Calculated properties

Formula & Space group & Functional & Result \\
\hline
CuSc5Se8 & F-43m & r2SCAN meta-GGA & Cu RMS displacement per axis at 298 K 0.124 Å; Sc RMS displacement per axis at 298 K 0.102 Å; Se RMS displacement per axis at 298 K 0.100 Å \\
MgSc2SnO6 & R3 & r2SCAN meta-GGA & Mg RMS displacement per axis at 298 K 0.073 Å; Sc RMS displacement per axis at 298 K 0.064 Å; Sn RMS displacement per axis at 298 K 0.057 Å; O RMS displacement per axis at 298 K 0.072 Å \\
CrAsTe & P213 & r2SCAN meta-GGA & Cr RMS displacement per axis at 298 K 0.074 Å; As RMS displacement per axis at 298 K 0.078 Å; Te RMS displacement per axis at 298 K 0.075 Å \\
Cs2SiSe4 & C2/m & r2SCAN+rVV10 & Cs RMS displacement per axis at 298 K 0.165 Å; Si RMS displacement per axis at 298 K 0.135 Å; Se RMS displacement per axis at 298 K 0.151 Å \\
Ir2TiAl & I4/mmm & r2SCAN meta-GGA & Ir RMS displacement per axis at 298 K 0.067 Å; Ti RMS displacement per axis at 298 K 0.067 Å; Al RMS displacement per axis at 298 K 0.073 Å \\
Ca4LuO(BO3)3 & Cm & r2SCAN meta-GGA & Ca RMS displacement per axis at 298 K 0.093 Å; Lu RMS displacement per axis at 298 K 0.075 Å; B RMS displacement per axis at 298 K 0.081 Å; O RMS displacement per axis at 298 K 0.104 Å \\
Sc2TeO6 & P321 & r2SCAN meta-GGA & Sc RMS displacement per axis at 298 K 0.067 Å; Te RMS displacement per axis at 298 K 0.056 Å; O RMS displacement per axis at 298 K 0.077 Å \\
TiVO4 & C2/m & r2SCAN+U & Ti RMS displacement per axis at 298 K 0.066 Å; V RMS displacement per axis at 298 K 0.062 Å; O RMS displacement per axis at 298 K 0.084 Å \\